Simulation summary

* RhCl(PF3)2 adsorbed on Rh(111) already carrying 3.8 NH adsorbates per square nanometre, 1.57 nm² cell: rev-vdW-DF2 (remark: it may split as it lands) minimum Rh-Rh bond length between adsorbate and surface 2.59 Å, shortest Cl–Rh bond length between adsorbate and surface 2.38 Å, intra-adsorbate Rh–Cl bond length 2.53 Å, intra-adsorbate Rh–P bond length 2.18 Å, longest intra-adsorbate F-P bond length 1.60 Å